We ran HSE06 on PbLaCuS3 (Pnma) and found that its theoretical electronic band gap is 2.30 eV. As measured, PbLaCuS3 (orthorhombic) has a band gap of 1.5 eV (approximate).
We ran r2SCAN+U on trigonal Bi1 Mn1 O6 Sb1 (P312) and found that its V/N is 12.7 Å³ per atom.
We ran r²SCAN on the (001) surface of TaON (P21) and found that its surface energy γ is 1.64 J/m^2.
We ran r²SCAN on monoclinic Mo1 O4 Rb2 (P21/c) and found that its total magnetic moment per atom is 0.00 μB/atom.
We ran r²SCAN on a rock salt ThC(100) slab (Fm-3m) and found that its surface energy γ is 0.88 J/m^2.
When (Mg, In)-codoped GaN (10^15.7 and 10^19 cm⁻³, respectively) grown at 1100 °C with anion share 1 under a hydrogen partial pressure of 10^0 bar and post-annealed at 850 °C is calculated with r2SCAN (remark: hydrogen from H2 or its compound with the anion, whichever gives it the lower chemical potential), the Fermi level EF at room temperature is 0.263 eV and the acceptor energy level is 0.218 eV.
We ran r2SCAN+rVV10 on monoclinic Br5 In1 S1 Ti1 (P2/m) and found that its V/N is 28.9 Å³ per atom.
When Ba2TaSbO6 (Fm-3m) is calculated with HSE06, the theoretical electronic band gap is 2.81 eV.